Calculated properties

According to transition-state theory on rev-vdW-DF2//r²SCAN+rVV10, the reaction [C4H9O3P]H* + HfCp2Me2 → [C4H9O3P]Hf(C5H5)2Me* + CH4 (HfCp2Me2 = bis(cyclopentadienyl)dimethylhafnium) at a full inhibitor layer of butylphosphonic acid (bound by BuPO3H2 + OH* → PC4H10O3* + H2O; 3.4 per nm²) on a-SiO2 with a surface OH coverage of 4.1 per nm² (1.45 nm² supercell, gas pressure 10 Pa) (remark: not checked against measurements; one patch of a glass that a learned potential made; the slab has a lower form; with estimated vibrations) has an Arrhenius activation energy of the reaction from the adsorbed state at 250 °C of 0.52 eV, a log k (base 10, k in s⁻¹) for the surface reaction from the adsorbed state at 250 °C of 7.3, a lg(k_rev/s⁻¹), T = 250 °C of -3.4 and a log10 of the reaction probability at 250 °C of -5.2.